CaIn$_6$Sn [#123], cadmium incorporated on the indium sublattice ($\mathrm{Cd_{In}}$) (site 1 of 2), substitution level 1/24 by r²SCAN+D3(BJ) (remark: doubtful) => D(E) averaged from about 0.4 eV below to about 0.4 eV above E$_F$ 0.398 states/eV per atom
CaZrP2 [R3m], (11-20) surface, 7.6 Å film by hybrid DFT (HSE06) => electron affinity χ 3.45 eV
CaAsSe$_3$ [#1], iodine incorporated on the selenium sublattice ($\mathrm{I_{Se}}$) (site 4 of 6), substitution level 1/18 by PET-MAD-S 1.6 (machine-learned potential) (remark: doubtful: the cell, or its vacuum, may be too small for this result) => ΔE$_{sub}$ -0.03 eV
LaGaTeSe [#6] by PET-MAD-S 1.6+D3(BJ) (machine-learned potential) => enthalpy of formation -1.41 eV/atom
Pt$_7$Cu$_2$ [#162] by HISS => D(E) averaged from about 0.4 eV below to about 0.4 eV above E$_F$ 0.585 states/eV per atom
BaPd$_2$Sn$_2$ [#129], (100) surface, slab thickness = 9.5 Å by r²SCAN+D3(BJ)-ATM => D(E) averaged from about 0.2 eV below to about 0.2 eV above E$_F$ 0.561 states/eV per atom
VIn$_2$AlO$_6$ [#146], cobalt incorporated on the vanadium sublattice ($\mathrm{Co_{V}}$), substitution level 1/4 by hybrid DFT (HSE06) (remark: doubtful: the run may have ended in a false, metastable or unconverged electronic or spin state) => computed width of the largest electronic gap close to E$_F$ 1.713 eV, computed E$_{gap}$ (HOMO-LUMO) 0.000 eV
Sc5PtAu4 [P4/mmm], (110) surface, 7.1 Å film by r²SCAN+SOC (remark: doubtful) => D(E) averaged from about 0.2 eV below to about 0.2 eV above E$_F$ 0.796 states/eV per atom
Fe5Ga [C2/m] by DFT (r2SCAN) => D(E) averaged from about 0.4 eV below to about 0.4 eV above E$_F$ 0.541 states/eV per atom, spin polarization near E$_F$ -39.02 %, largest atomic spin magnetic moment 2.820 μ_B
InAlPSb [#25], neutral antisite antimony on the phosphorus sublattice ($\mathrm{Sb_{P}}$) (site 2 of 3), 24-atom simulation cell by vdW-DF-C09 => computed width of the largest electronic gap close to E$_F$ 0.517 eV, computed E$_{gap}$ (HOMO-LUMO) 0.517 eV
Zn$_3$Cd$_3$S$_4$Se$_2$ [#1] by Stillinger-Weber (force field) => Debye temperature from elastic wave velocities 315.0 K
SbTeCl [P3m1], neutral Te-on-Cl antisite, 27-atom cell, from the pure elements by rVV10 (remark: doubtful) => energy of formation 1.85 eV